Calculated properties

compound	space group	method	E_f [eV/atom]
Mg3Pb	Pm-3m	DFT (r2SCAN)	-0.09
Bi2F3KO2	I4/mmm, tetragonal	DFT (r2SCAN)	-2.17
PtSe6Ta2	C2/m, monoclinic	r2SCAN+D4	-0.79
RhSbTe	P21/c	DFT (r2SCAN)	-0.56
Al4IrSi	I4/mcm, tetragonal	DFT (r2SCAN)	-0.37
BaNNa3Sr	P3m1, trigonal	DFT (r2SCAN)	-0.31
GeSbTe2Cl	R3m	r2SCAN+rVV10	-0.32
LaNaPbSe3	Cmcm, orthorhombic	hybrid DFT (HSE06)	-1.50